Q: What does PBEsol give for tetragonal Sr-Pt-Au-Pb compound Sr₂Pt₃AuPb₄ (space group P4̄m2, #115)?
A: The energy of formation is -0.44 eV per atom.

Task: estimate the MS-B86bl result for monoclinic rubidium iridium oxide (RbIr₃O₆) (space group C2/m, #12) (remark: doubtful: it includes the strain energy of another functional's geometry).
Answer: energy of formation -0.61 eV per atom